When antipolar orthorhombic (Pbca) ZrO2 with Sc on 6.25% of the cation sites and Cl on 3.12% of the anion sites (stress-free, one quasi-random Zr30Sc2O62Cl2 cell) is calculated with r2SCAN+rVV10, the effective coordination number of Cl is 3.2 and the mean bond length of Cl is 2.507 Å.

We ran r2SCAN+rVV10 on La/Cl co-doped o-Hf$_{0.5}$Zr$_{0.5}$O$_{2}$ (nonpolar Pbcn, La on 6.25% of cation sites, Cl on 3.12% of anion sites) (unstressed, disorder represented by a single Hf$_{15}$Zr$_{15}$La$_{2}$O$_{62}$Cl$_{2}$ quasirandom cell) and found that its effective coordination number of Cl is 3.6, its mean bond length of Cl is 2.637 Å, its effective coordination number of O is 2.9 and its mean bond length of O is 2.106 Å.